Calculated properties

According to PBE, GeTi2O6 [C222] (on the lattice of GeHf2O6) has a directional harmonic mean hole mass ⟨1/m_h*⟩⁻¹ of 2.586 mₑ.
At the PBEsol level, BaCaHfO₆Zr [#82] shows a directional harmonic mean hole mass ⟨1/m_h*⟩⁻¹ of 1.266 mₑ.
At the PBEsol level, Ga5P2As3 [Cm] (+4.5% uniaxial strain along [100], other dimensions held) shows a directional harmonic mean hole mass ⟨1/m_h*⟩⁻¹ of 0.091 mₑ, a strain energy per atom of 18.93 meV per atom and a uniaxial normal stress (compression negative) of 6.181 GPa.
According to r²SCAN+rVV10, Pb3SeO6 [Cmcm] (remark: doubtful) has a directional harmonic mean hole mass ⟨1/m_h*⟩⁻¹ of 4.150 mₑ.
According to SCAN, cubic Cl₃KPb has a directional harmonic mean hole mass ⟨1/m_h*⟩⁻¹ of 0.191 mₑ.
At the LDA level, MgSSeZn [#156] shows a directional harmonic mean hole mass ⟨1/m_h*⟩⁻¹ of 0.431 mₑ.
At the PBEsol level, an ultrathin sheet of CdMoO₆Te (remark: doubtful) shows a directional harmonic mean hole mass ⟨1/m_h*⟩⁻¹ of 4.511 mₑ.
At the PBE level, cubic sodium tantalum oxide (at 16 GPa) (remark: doubtful) shows a directional harmonic mean hole mass ⟨1/m_h*⟩⁻¹ of 1.480 mₑ.
At the PBE level, orthorhombic zinc silicon nitride (+6.75% shear strain between [010] and [001]) shows a directional harmonic mean hole mass ⟨1/m_h*⟩⁻¹ of 1.157 mₑ, a strain energy per atom of 16.48 meV per atom and a τ_shear of 7.381 GPa.
According to PBEsol, Ge₃N₈SiSn₂ [#8] (-2.4% uniaxial strain along [001]) (remark: doubtful) has a directional harmonic mean hole mass ⟨1/m_h*⟩⁻¹ of 0.832 mₑ.
At the PBEsol level, berlinite-type gallium orthophosphate (remark: doubtful: the differences between the cells may be largely numerical noise or rounding) shows a directional harmonic mean hole mass ⟨1/m_h*⟩⁻¹ of 6.258 mₑ.
At the LDA level, ordered Sc₀.₂₅Al₀.₇₅N [#8] shows a directional harmonic mean hole mass ⟨1/m_h*⟩⁻¹ of 2.807 mₑ.